Calculated properties

- Al3CuNiPdZr2Hf (space group Pm): r2SCAN mean interatomic distance between zirconium and its 11 nearest neighbouring atoms 2.935 angstrom, mean interatomic distance between hafnium and its 11 nearest neighbouring atoms 2.925 angstrom
- Ru3ZrHf2Ge2Si (space group Amm2): r2SCAN mean interatomic distance between zirconium and its 11 nearest neighbouring atoms 2.894 angstrom